With r2SCAN+rVV10 with HSE06 band edges, we obtain for Pm-3m NdZn(111) on R-3m Ca2Pt3O8(0001) (remark: this method failed a lab check: a barrier's change between two metals on one substrate; 4f levels left out) an n-type Schottky barrier height of 1.05 eV and a p-type Schottky barrier height of 1.91 eV.
Calculations on C49-TiSi2/Si(111), with segregated La with r2SCAN with HSE06 band edges (remark: this method failed its lab check) yield an n-type Schottky barrier height of 0.30 eV and a p-type Schottky barrier height of 0.82 eV.
With r2SCAN+rVV10 with HSE06 band edges, we obtain for WN(10-10) (P-6m2) on As2Te3(100) (C2/m) (remark: this method failed a lab check: a barrier's change between two metals on one substrate) an n-type Schottky barrier height of 0.51 eV and a p-type Schottky barrier height of 0.16 eV.
With r2SCAN with hybrid band edges, we obtain for the amorphous Lu0.8Nb0.2O1.7/Ge interface (remark: a learned potential made the glass; this method failed its lab check) a conduction band offset of Lu0.8Nb0.2O1.7 with respect to Ge of 2.109 eV and a valence band offset of Ge with respect to Lu0.8Nb0.2O1.7 of 2.72 eV.
With r2SCAN with HSE06 band edges, we obtain for Pt2Sn3/6H-SiC(000-1) (remark: this method failed its lab check) an n-type Schottky barrier height of 1.08 eV and a p-type Schottky barrier height of 1.83 eV.
With r2SCAN+rVV10 with HSE06 band edges, we obtain for ScAl3(111) (Pm-3m) on Ba3P2O8(0001) (R-3m) (remark: this method failed a lab check: a barrier's change between two metals on one substrate) an n-type Schottky barrier height of 2.80 eV and a p-type Schottky barrier height of 4.26 eV.
Calculations on La substituting for Ni at the NiSi(100)/Si(111) interface (1.3×10¹⁴ per cm²) with HSE06 (remark: another sort of site lies lower; an idealized interface; the same calculation in r2SCAN failed its lab check) yield a Schottky barrier height for electrons of 0.37 eV and a valence-band Schottky barrier of 0.78 eV.
Calculations on P63/mmc Sr(10-10) on R-3m Cs2O(0001) with r2SCAN+rVV10 with HSE06 band edges (remark: this method failed a lab check: a barrier's change between two metals on one substrate) yield an n-type Schottky barrier height of 1.57 eV and a p-type Schottky barrier height of 0.69 eV.
With r2SCAN with HSE06 band edges, we obtain for NiGa/N-terminated diamond(001) (remark: this method failed its lab check) an n-type Schottky barrier height of 3.26 eV and a p-type Schottky barrier height of 2.04 eV.
Calculations on Lu/Si(111) with r2SCAN with HSE06 band edges yield an n-type Schottky barrier height of 0.31 eV and a p-type Schottky barrier height of 0.81 eV.
Calculations on monolayer WSSe (S side down) on an As(01-12) electrode with r2SCAN+rVV10 with HSE06 band edges (remark: this method failed a lab check: a barrier's change between two contacts, against spectra) yield an n-type Schottky barrier height of 0.464 eV and a p-type Schottky barrier height of 1.466 eV.
With r2SCAN+rVV10 with HSE06 band edges, we obtain for a Pb(111) coating on SnO2(100) an n-type Schottky barrier height of -0.77 eV.